Formula	Symmetry	Case	Theory	Remark	Result	expt.
SnGe$_3$O$_8$	R-3	-	DFT-PBEsol	-	largest normal-mode wavenumber at the simulation cell's Brillouin-zone center 721.1 cm-1	-
YAlF$_6$	Fm-3m	-1.5% biaxial strain in the (001) plane	DFT-HSE06	-	cell volume per atom 15.3 Å3/atom	-
Mg$_5$SSe$_4$	I4/mmm	-	DFT-HSE06	-	calculated VBM–CBM gap 2.85 eV	-
CsMgAgTe2	I-4m2	-	DFT-PBEsol	-	E$_f$ -0.79 eV/atom	-
PtSi$_2$	Pnnm	-	DFT-PBEsol	-	near-Fermi-level density of states (DOS, window half-width ≈ 0.2 eV) 0.317 states/eV per atom	-
Ba3FeBi2O9	P-3m1	at 6 GPa	PBEsol+SOC	-	near-Fermi-level density of states (DOS, window half-width ≈ 0.4 eV) 0.157 states/eV per atom; largest atomic spin magnetic moment 3.494 μ_B; magnitude of the largest atomic orbital magnetic moment 0.038 μ_B	-
Zn2Sb2O7	C2/m	-	DFT-HSE06	-	θ$_D$^el 338.9 K	-
LaLi$_2$InO$_4$	P-3m1	-	rev-vdW-DF2	-	E$_f$ -2.27 eV/atom	-
silver(III) oxide (Ag$_2$O$_3$)	Fdd2	-	WC	-	E$_f$ -0.09 eV/atom	formation enthalpy 33.9 kJ/mol (298 K)
barium molybdate (BaMoO$_4$)	P2$_1$/m	-	DFT (LDA)	doubtful	electron effective mass m* 4.32 m₀	-
silicon diselenide (SiSe$_2$)	Ibam	on the lattice of SiS2	HLE17	-	calculated VBM–CBM gap 2.10 eV	unstrained SiSe2 (phase not stated): band gap 2.4 eV
Sn3As2S6	P-3	-	DFT-r2SCAN	doubtful	electron effective mass m* 0.40 m₀	-
MgCd$_3$S$_4$	P3m1	+3% uniaxial strain along [0001], other dimensions held	DFT-PBEsol	-	energy relative to the unstrained structure 6.147 meV atom⁻¹; uniaxial stress σ (positive in tension) 2.699 GPa	-
Ca2AuCuP2	P-6m2	-	DFT (LDA)	-	near-Fermi-level density of states (DOS, window half-width ≈ 0.2 eV) 0.187 states/eV per atom	-
CaPdAl	P4/nmm	-	DFT-PBEsol	-	near-Fermi-level density of states (DOS, window half-width ≈ 0.2 eV) 0.569 states/eV per atom; direction-averaged ω$_p$ 5.334 eV; in-plane Drude plasma frequency 6.191 eV; c-axis unscreened plasma energy 2.952 eV; ρ$_{0λ}$ averaged over transport directions 11.66 10⁻¹⁶ Ω m²; resistivity–mean free path product in the basal plane 8.797 10⁻¹⁶ Ω m²	-
LaRhCo2	R-3m	-	DFT-HSE06	-	cell volume per atom 20.0 Å3/atom	-